Calculated properties

When RuHCl₃ on the Al/Ru-terminated (110) surface of RuAl is calculated with rev-vdW-DF2, the nearest-neighbour Ru_ads–Al_surf distance is 2.31 Å, the minimum Ru-Ru bond length between adsorbate and surface is 2.75 Å, the nearest-neighbour Cl_ads–Ru_surf distance is 2.37 Å, the nearest-neighbour H_ads–Ru_surf distance is 1.84 Å, the longest intra-adsorbate Ru-Cl bond length is 2.49 Å and the Ru–H bond length in the adsorbate is 1.71 Å.